LDA predicts that a cobalt atom occupying a platinum lattice site (CoPt) in B1 Pt2 Y1 (P3212) (1/18 substitution) (remark: doubtful: it includes the strain energy of another functional's geometry) has a substitution energy of 1.31 eV.

r²SCAN gives Sb substituting for Se (site 2 of 2) in Pb2SSe (Pmmm) (1 in 6) a substitution energy of 2.07 eV.

LDA gives a chromium atom occupying a manganese lattice site (CrMn) in Mn4 Rh1 Ta1 (F-43m) (1/16 substitution) (remark: doubtful: it includes the strain energy of another functional's geometry) a substitution energy of 0.17 eV.

HSE06 predicts that Br substituting for Cl (site 1 of 2) in RbICl6 (C2/m) (1 in 24) (remark: doubtful: it includes the strain energy of another functional's geometry) has a substitution energy of 0.21 eV.

PBEsol gives a copper atom occupying a silver lattice site (CuAg) in Ag3 Na1 S2 (Fd-3m) (1/12 substitution) a substitution energy of -0.11 eV.

PBEsol+D3(BJ) gives a bismuth atom occupying a selenium lattice site (BiSe) in ordered Mg0.25Hg0.75Se (P-43m) (1/16 substitution) (remark: doubtful: it includes the strain energy of another functional's geometry) a substitution energy of 2.04 eV.

r2SCAN+D3(BJ) predicts that a calcium atom occupying a scandium lattice site (CaSc) in wolframite-type scandium orthoniobate (1/4 substitution) has a substitution energy of 4.26 eV.

rVV10 gives a mercury atom occupying a thallium lattice site (HgTl) in O2 Sr1 Tl2 (R-3m) (1/14 substitution) a substitution energy of 1.36 eV.

PBEsol gives a zinc atom occupying a platinum lattice site (ZnPt) in Mo1 Pt4 (C2/m) (1/24 substitution) a substitution energy of -0.52 eV.

r2SCAN+D3(BJ) predicts that a bromine atom occupying a sulfur lattice site (BrS) in Cu2 S2 Si1 Te2 Zn1 (C2) (1/8 substitution) has a substitution energy of 1.62 eV.

PET-MAD-S 1.6 (machine-learned potential) gives a gallium atom occupying an indium lattice site (GaIn) (site 1 of 3) in Au1 Bi1 In1 (P3m1) (1/12 substitution) a substitution energy of 0.18 eV.

PBEsol predicts that a tungsten atom occupying an yttrium lattice site (WY) in hexagonal yttrium(III) oxide (P-3m1) (1/18 substitution) has a substitution energy of 7.33 eV.

AM05 gives an indium atom occupying an aluminum lattice site (InAl) in Al1 Au1 Ti1 (I4mm) (1/9 substitution) (remark: doubtful: it includes the strain energy of another functional's geometry) a substitution energy of 0.78 eV.

PBEsol gives a silver atom occupying a manganese lattice site (AgMn) (5-fold site) in trimanganese dinitride (I4/mmm) (1/24 substitution) a substitution energy of 3.09 eV.

r2SCAN+D3(BJ) gives a tin atom occupying a copper lattice site (SnCu) in Al1 Cu1 Pt2 (P4/mmm) (1/8 substitution) a substitution energy of 0.65 eV.

r²SCAN predicts that an antimony atom occupying a bismuth lattice site (SbBi) (8-fold site) in Bi2 Ca1 Cu1 (P4/nmm) (1/16 substitution) has a substitution energy of -0.12 eV.